PET-OMat-S (machine-learned potential) predicts that CaNiLiGa [R3m] has a C44 of 17.96 GPa, a ν_VRH of 0.305, a longitudinal sound velocity v_l (polycrystalline) of 4.233 km/s, a polycrystalline transverse sound velocity of 2.244 km/s and a Debye temperature derived from elastic moduli of 279.7 K.